Pm-3m KMgF3(100) on P63/mmc WS2(0001) was studied in r²SCAN+rVV10 with HSE06 band edges, where its valence band offset ΔE<sub>v</sub> (positive if lower in the substrate) equals -3.89 eV and its conduction band offset ΔE<sub>c</sub> (positive if lower in the substrate) equals 4.41 eV.